DFT results

crystal & space group & theory & remark & result \\
\hline
Ta49As6Se17 & Pm & r2SCAN+rVV10 & - & net magnetic moment μ 0.0 μ_B/atom \\
half-Heusler HfRhAs & F-43m & r²SCAN & - & calculated minimum direct energy gap 0.70 eV \\
1T-VS2 & - & r2SCAN+D4 & - & ρ_calc 3.59 g cm⁻³; energy relative to competing phases 30 meV atom⁻¹; density of states at the Fermi energy 0.14 per eV per atom \\
KCoGa6 intermetallic & P4/mmm & r2SCAN+rVV10 & - & bulk modulus K 61 GPa \\
Pb2Y2O7 (lead yttrium oxide) & Fd-3m & r2SCAN, at 300 K with vibrations & - & r2SCAN volume at 300 K including vibrational effects 13.95 Å3/atom \\
YMoO3 (yttrium molybdenum oxide) & Pnma & r2SCAN+U & - & net magnetic moment μ 0.0 μ_B/atom \\
Tc3Ni intermetallic & P63/mmc & r²SCAN & - & atomic volume 13 Å3/atom \\
NaNi2CoO6 & Cm & r2SCAN+U+rVV10 & - & bulk modulus K 83 GPa \\
LiMg15Al2Te18 (lithium magnesium aluminum telluride) & P-1 & r²SCAN & - & energy relative to competing phases 37 meV atom⁻¹ \\
antiperovskite Mg3BiN & - & r²SCAN & - & atomic volume 17 Å3/atom \\
ordered AcTe0.5Se0.5 & R-3m & r2SCAN+rVV10 & - & formation energy per atom -2.0 eV/atom \\
Ac2S3 & Pnma & r²SCAN & - & elastic shear modulus 32 GPa; Young's modulus 82 GPa \\
B3AsO6 & Cc & r2SCAN+rVV10 & - & elastic shear modulus 23 GPa; Young's modulus 56 GPa \\
Tl6HgMoP8O16F16 & C2/m & r2SCAN+rVV10 & the magnetic order is undecided & net magnetic moment μ 0.1 μ_B/atom \\
SrV3O9 (strontium vanadium oxide) & C2221 & r²SCAN & - & bulk modulus K 29 GPa \\
K2TiO2(O2) & Cc & HSE06 & - & calculated minimum direct energy gap 4.93 eV; ρ_calc 2.50 g cm⁻³; energy relative to competing phases 52 meV atom⁻¹ \\